Crystal, Space group, Case, Method, Result
Zr3PtSeS7, -, freestanding sheet, DFT-PBEsol, E_vac − E_CBM 5.55 eV
Sn3S2Se4, "Cm, No. 8", -, SevenNet-0+D3(BJ) (machine-learned potential), min. optical phonon freq. at Γ (imag. as negative) 40.29 1/cm